C<sub>16</sub>H<sub>11</sub>ClO<sub>2</sub> in P-1, no. 2
functional: r2SCAN+rVV10
energy above the convex hull: 205 meV atom⁻¹
atomization energy per atom: 5.33 eV per atom
density: 1.54 g/cm3

Am<sub>2</sub>PN<sub>4</sub> in Pnma, no. 62
functional: DFT (r2SCAN)
shortest P–N bond length: 1.62 Å
shortest Am–N bond length: 2.22 Å

Pu<sub>2</sub>BrCl<sub>5</sub> in Pm, no. 6
functional: r2SCAN+U
V/N: 26.3 A^3/atom

AgAu3 in P63/mmc
functional: DFT (r2SCAN)
Ag 4d PDOS at E<sub>F</sub> (states/eV/Ag atom): 0.040
Au 5d PDOS at E<sub>F</sub> (states/eV/Au atom): 0.086